Computed values

- initially bare amorphous InGaZnO4, after adsorbing 0.9 HCl per nm², reaction HCl(g) → HCl(surface, split or whole), 1.16 nm² cell: rev-vdW-DF2//r2SCAN+rVV10 (remark: not checked against measurements; one patch of a glass that a learned potential made) mean ΔE_rxn from zero up to this coverage -2.29 eV
- initially clean Ru(0001) after adsorption of 4.0 O atoms per nm², reaction H2O(g) → O(surface) + H2(g), cell area 0.76 nm²: r2SCAN+rVV10 (remark: this method missed its lab check) mean ΔE_rxn from zero up to this coverage -0.80 eV
- initially clean TiN(100) with 8.4 nm⁻² of N replaced, each by 3 F, reaction N(surface) + 3 HF(g) → 3 F(surface) + NH3(g), cell area 0.71 nm²: RPBE//r2SCAN+rVV10 (remark: not checked against measurements; a rebuilt layer, which a real surface needn't reach) mean ΔE_rxn from zero up to this coverage -2.52 eV, interval-averaged reaction energy (coverage from 5.6/nm² to the current coverage) -1.84 eV
- initially bare cubic TaN(100), after replacing 10.4 N per nm² by O, reaction N(surface) + H2O(g) + 1/2 H2(g) → O(surface) + NH3(g), cell area 0.77 nm²: rev-vdW-DF2//r2SCAN+rVV10 (remark: not checked against measurements; a rebuilt layer, which a real surface needn't reach; the starting surface has a lower form) mean ΔE_rxn from zero up to this coverage -0.96 eV, interval-averaged reaction energy (coverage from 7.8/nm² to the current coverage) -1.34 eV
- initially bare Ge(100), with buckled dimers (p(2×2)), after adsorbing 7.8 F per nm², reaction F(g) → F(surface), 1.28 nm² cell: RPBE//r2SCAN+rVV10 (remark: r2SCAN+rVV10 missed its lab check on metals; a rebuilt layer, which a real surface needn't reach) mean ΔE_rxn from zero up to this coverage -4.18 eV
- initially bare Si0.5Ge0.5(100), with buckled dimers (p(2×2)), after adsorbing 1.6 Br per nm², reaction 1/2 Br2(g) → Br(surface), cell area 1.23 nm²: HSE06//r2SCAN+rVV10 (remark: r2SCAN+rVV10 missed its lab check on metals; one random arrangement of the alloy) mean ΔE_rxn from zero up to this coverage -2.01 eV
- NiAl(110) slab, initially bare, with S surface coverage of 1.1 atoms per square nanometre, reaction H2S(g) → S(surface) + H2(g), cell area 0.92 nm²: RPBE//r2SCAN+rVV10 (remark: r2SCAN+rVV10 missed its lab check) mean ΔE_rxn from zero up to this coverage -1.23 eV
- initially bare Ir(111), after adsorbing 3.9 Br per nm², reaction Br(g) → Br(surface), 0.76 nm² cell: rev-vdW-DF2//r2SCAN+rVV10 (remark: r2SCAN+rVV10 missed its lab check) mean ΔE_rxn from zero up to this coverage -2.97 eV
- initially bare Pt(111), after adsorbing 30.0 O per nm², reaction 1/2 O2(g) → O(surface), 0.80 nm² cell: RPBE//r2SCAN+rVV10 (remark: r2SCAN+rVV10 missed its lab check; a rebuilt layer, which a real surface needn't reach; r2SCAN+rVV10's magnetism here may be an artefact) mean ΔE_rxn from zero up to this coverage -0.48 eV, interval-averaged reaction energy (coverage from 22.5/nm² to the current coverage) -0.57 eV
- initially clean Al(111) after adsorption of 1.2 Br atoms per nm², reaction HBr(g) → Br(surface) + 1/2 H2(g), cell area 0.83 nm²: rev-vdW-DF2//r2SCAN+rVV10 (remark: r2SCAN+rVV10 missed its lab check) mean ΔE_rxn from zero up to this coverage -1.36 eV
- initially clean m-HfO₂(001) with 5.7 HF/nm² adsorbed (rearranged structure), reaction HF(g) → HF(surface, split or whole), cell area 1.05 nm²: RPBE//r2SCAN+rVV10 (remark: not checked against measurements; a rebuilt layer, which a real surface needn't reach) mean ΔE_rxn from zero up to this coverage -1.41 eV, interval-averaged reaction energy (coverage from 2.8/nm² to the current coverage) -1.14 eV
- MoS₂ nanosheet one layer thick, carrying 2.9 O adatoms per square nanometre, reaction H2O(g) → O(surface) + H2(g), cell area 1.40 nm²: HSE06//r2SCAN+rVV10 (remark: not checked against measurements; this coverage is unstable against its neighbours, or a lower structure was missed) mean ΔE_rxn from zero up to this coverage 2.32 eV
- AlN(10-10), with one NH2 on each top Al and one H on each top N, after replacing 1.1 NH2 per nm² by F, reaction NH2(surface) + 1/2 F2(g) → F(surface) + 1/2 N2(g) + H2(g), cell area 0.93 nm²: rev-vdW-DF2//r2SCAN+rVV10 (remark: not checked against measurements) mean ΔE_rxn from zero up to this coverage -3.24 eV
- initially clean Ni(111) after adsorption of 4.8 Cl atoms per nm², reaction 1/2 Cl2(g) → Cl(surface), cell area 0.62 nm²: RPBE//r2SCAN+rVV10 (remark: r2SCAN+rVV10 missed its lab check; its electronic state is in doubt) mean ΔE_rxn from zero up to this coverage -1.70 eV, interval-averaged reaction energy (coverage from 1.6/nm² to the current coverage) -1.69 eV
- GaAs(110) slab, initially bare, with Cl surface coverage of 1.5 atoms per square nanometre, reaction 1/2 Cl2(g) → Cl(surface), cell area 1.35 nm²: rev-vdW-DF2//r2SCAN+rVV10 (remark: r2SCAN+rVV10 missed its lab check on metals) mean ΔE_rxn from zero up to this coverage -1.55 eV
- initially clean Si(100)-p(2×2) with buckled dimers after adsorption of 10.2 Br atoms per nm², reaction 1/2 Br2(g) → Br(surface), cell area 1.18 nm²: HSE06//r2SCAN+rVV10 (remark: r2SCAN+rVV10 missed its lab check on metals; a rebuilt layer, which a real surface needn't reach) mean ΔE_rxn from zero up to this coverage -1.68 eV, interval-averaged reaction energy (coverage from 8.5/nm² to the current coverage) -1.21 eV
- hydroxylated wurtzite ZnO(0001) with 5.6 nm⁻² bridging OH, dosed to an adsorbed HF coverage of 5.5 nm⁻², reaction HF(g) → HF(surface, split or whole), cell area 1.08 nm²: r2SCAN+rVV10 (remark: not checked against measurements; a rebuilt layer, which a real surface needn't reach; the polar slab has an unscreened field) mean ΔE_rxn from zero up to this coverage -1.65 eV, interval-averaged reaction energy (coverage from 3.7/nm² to the current coverage) -1.52 eV
- initially clean Cu(111) after adsorption of 4.6 Br atoms per nm², reaction 1/2 Br2(g) → Br(surface), cell area 0.66 nm²: rev-vdW-DF2//r2SCAN+rVV10 (remark: r2SCAN+rVV10 missed its lab check) mean ΔE_rxn from zero up to this coverage -1.84 eV, interval-averaged reaction energy (coverage from 1.5/nm² to the current coverage) -1.87 eV
- initially clean MgO(100) with 8.5 nm⁻² of O replaced, each by 2 F, reaction O(surface) + 2 HF(g) → 2 F(surface) + H2O(g), cell area 1.41 nm²: RPBE//r2SCAN+rVV10 (remark: not checked against measurements; a rebuilt layer, which a real surface needn't reach) mean ΔE_rxn from zero up to this coverage -2.02 eV, interval-averaged reaction energy (coverage from 5.7/nm² to the current coverage) -2.14 eV
- 4H-SiC(0001), with one H on each top Si atom, after adsorbing 2.0 O per nm², reaction O(g) → O(surface), 0.98 nm² cell: rev-vdW-DF2//r2SCAN+rVV10 (remark: r2SCAN+rVV10 missed its lab check on metals; a rebuilt layer, which a real surface needn't reach; on the hexagonally stacked one of this polytype's two terraces) mean ΔE_rxn from zero up to this coverage -6.48 eV
- clean rutile SnO₂(110) surface after O → 2 Cl exchange at 7.0 O sites per nm², reaction O(surface) + Cl2(g) → 2 Cl(surface) + 1/2 O2(g), cell area 1.29 nm²: RPBE//r2SCAN+rVV10 (remark: not checked against measurements; a rebuilt layer, which a real surface needn't reach; sensitive to the slab's thickness) mean ΔE_rxn from zero up to this coverage 0.34 eV
- initially bare CoSi2(111), ending in a Si-Co-Si trilayer, after adsorbing 16.4 F per nm², reaction HF(g) → F(surface) + 1/2 H2(g), 1.10 nm² cell: RPBE//r2SCAN+rVV10 (remark: not checked against measurements; a rebuilt layer, which a real surface needn't reach; r2SCAN+rVV10's magnetism here may be an artefact) mean ΔE_rxn from zero up to this coverage -0.93 eV
- reorganized amorphous Si₃N₄ surface with NH₂ and NH terminations after HCl adsorption to a coverage of 6.9 nm⁻², reaction HCl(g) → HCl(surface, split or whole), cell area 1.16 nm²: HSE06//r2SCAN+rVV10 (remark: not checked against measurements; a rebuilt layer, which a real surface needn't reach; its edge-sharing tetrahedra may be unusually reactive; one patch of a glass that a learned potential made) mean ΔE_rxn from zero up to this coverage -1.11 eV, interval-averaged reaction energy (coverage from 5.2/nm² to the current coverage) -0.76 eV
- InP(110) slab, initially bare, with H surface coverage of 5.4 atoms per square nanometre, reaction H(g) → H(surface), cell area 1.47 nm²: HSE06//r2SCAN+rVV10 (remark: r2SCAN+rVV10 missed its lab check on metals) mean ΔE_rxn from zero up to this coverage -2.47 eV
- rearranged form of amorphous SiO2 with F, after adsorbing 1.4 HF per nm², reaction HF(g) → HF(surface, split or whole), 1.45 nm² cell: rev-vdW-DF2//r2SCAN+rVV10 (remark: not checked against measurements; a rebuilt layer, which a real surface needn't reach; one patch of a glass that a learned potential made) mean ΔE_rxn from zero up to this coverage -0.84 eV, interval-averaged reaction energy (coverage from 0.7/nm² to the current coverage) -0.72 eV
- initially bare rutile TiO2(110), after adsorbing 2.6 HBr per nm², reaction HBr(g) → HBr(surface, split or whole), 1.15 nm² cell: RPBE//r2SCAN+rVV10 (remark: not checked against measurements; sensitive to the slab's thickness) mean ΔE_rxn from zero up to this coverage -0.54 eV, interval-averaged reaction energy (coverage from 1.7/nm² to the current coverage) -0.26 eV
- hydroxylated bixbyite Y2O3(111), with 3.1 bridging OH per nm², after replacing 3.1 OH per nm² by Cl, reaction OH(surface) + 1/2 Cl2(g) → Cl(surface) + 1/2 O2(g) + 1/2 H2(g), 1.94 nm² cell: rev-vdW-DF2//r2SCAN+rVV10 (remark: not checked against measurements) mean ΔE_rxn from zero up to this coverage 0.91 eV
- initially clean Mo(110) after adsorption of 4.8 F atoms per nm², reaction HF(g) → F(surface) + 1/2 H2(g), cell area 0.84 nm²: r2SCAN+rVV10 (remark: this method missed its lab check) mean ΔE_rxn from zero up to this coverage -1.55 eV
- GaN(0001) surface precovered with 3/4 ML OH and 1/4 ML H₂O atop Ga, with 1.9 HF per nm² then adsorbed, reaction HF(g) → HF(surface, split or whole), cell area 1.05 nm²: r2SCAN+rVV10 (remark: not checked against measurements; the polar slab has an unscreened field; the starting surface has a lower form) mean ΔE_rxn from zero up to this coverage -1.19 eV, interval-averaged reaction energy (coverage from 1.0/nm² to the current coverage) -1.07 eV
- OH-covered bixbyite-type In₂O₃(111) with 3.4 nm⁻² bridge-bonded OH, after one-for-one Cl-for-OH exchange of 2.3 OH nm⁻², reaction OH(surface) + 1/2 Cl2(g) → Cl(surface) + 1/2 O2(g) + 1/2 H2(g), cell area 1.78 nm²: RPBE//r2SCAN+rVV10 (remark: not checked against measurements) mean ΔE_rxn from zero up to this coverage 0.72 eV
- initially clean Pd(111) after adsorption of 15.3 H atoms per nm², reaction 1/2 H2(g) → H(surface), cell area 0.79 nm²: rev-vdW-DF2//r2SCAN+rVV10 (remark: r2SCAN+rVV10 missed its lab check; its electronic state is in doubt; r2SCAN+rVV10's magnetism here may be an artefact) mean ΔE_rxn from zero up to this coverage -0.48 eV, interval-averaged reaction energy (coverage from 11.5/nm² to the current coverage) -0.41 eV
- rearranged OH-bearing amorphous Al₂O₃ slab with 1.8 Br atoms per nm² in place of OH, reaction OH(surface) + 1/2 Br2(g) → Br(surface) + 1/2 O2(g) + 1/2 H2(g), cell area 1.11 nm²: rev-vdW-DF2//r2SCAN+rVV10 (remark: not checked against measurements; a rebuilt layer, which a real surface needn't reach; one patch of a glass that a learned potential made) mean ΔE_rxn from zero up to this coverage 1.92 eV